## Cs3Li3Fe3AsS5 [P-1], close pair
SevenNet-l3i5 (machine-learned potential) results
interaction energy of the pair (negative for attraction): 0.043 eV